Q: What does r2SCAN+rVV10 give for Rb<sub>5</sub>As<sub>2</sub>Br<sub>2</sub> (space group Cmce)?
A: The maximum on-site magnetic moment is 0.15 μB, the μ<sub>0M</sub> is 0.00 T and the energetic preference for ferromagnetism over the lowest-lying alternative ordering is -3 meV per magnetic atom.

Task: estimate the DFT-r2SCAN result for Mn2ZnN (space group Cmcm).
Answer: volume per atom 12 Å³ per atom

Task: estimate the DFT-r2SCAN result for PtTi<sub>2</sub>N (space group Cmcm).
Answer: net magnetic moment μ 0.0 μB per atom

Task: estimate the DFT-r2SCAN result for the PdMgTe (1 0 0) surface (space group F-43m).
Answer: specific surface energy 0.7 J m-2

Q: What does rev-vdW-DF2 give for GaBiSe<sub>3</sub> (space group Ama2)?
A: The volume per atom is 29 Å³ per atom.

Task: estimate the DFT-r2SCAN result for Ti<sub>2</sub>GeC MAX phase.
Answer: volume per atom 13 Å³ per atom

Q: What does r2SCAN+rVV10 give for Cu<sub>3</sub>CoLa<sub>4</sub> (space group Pmm2)?
A: The volume per atom is 24 Å³ per atom.

Task: estimate the DFT-r2SCAN result for the Pt<sub>3</sub>Sc<sub>4</sub>Li (1 0 0) surface (space group I4/mmm).
Answer: work function Φ 3.6 eV

Q: What does DFT-r2SCAN give for IrLuGe (space group Pnma)?
A: The compression modulus is 157 GPa.

Task: estimate the DFT-PBEsol result for the Sc<sub>5</sub>Ge<sub>3</sub> (0001) surface (space group P6<sub>3</sub>/mcm) (another cut).
Answer: specific surface energy 1.5 J m-2

Q: What does DFT-r2SCAN give for the Cd<sub>2</sub>SiO<sub>4</sub> (1 0 0) surface (space group Pnma)?
A: The specific surface energy is 0.8 J m-2.

Task: estimate the DFT-r2SCAN result for the Cr<sub>4</sub>GaSe<sub>8</sub> (1 0 0) surface (space group F-43m).
Answer: non-dissociative CH<sub>4</sub> adsorption energy with the r2SCAN functional -0.06 eV

Q: What does r2SCAN+U (on a learned potential's structures, which DFT didn't relax again where its forces were small, with any size correction from that potential's own relaxations) give for Mo<sub>3</sub>Mg<sub>2</sub>O<sub>8</sub> (space group P6<sub>3</sub>mc) (remark: here with no correction for the supercell's size)?
A: The migration energy E<sub>m</sub> of Cu_i along the easiest route is 0.63 eV.

Task: estimate the DFT-r2SCAN result for Hf6CN2 (space group P42/mnm).
Answer: net magnetic moment μ 0.0 μB per atom

Task: estimate the r2SCAN+rVV10 result for Li2Cu3Ge (space group R-3m).
Answer: volume per atom 14 Å³ per atom

Task: estimate the r2SCAN+U result for V<sub>2</sub>TiO<sub>4</sub> (space group Fd-3m).
Answer: compression modulus 181 GPa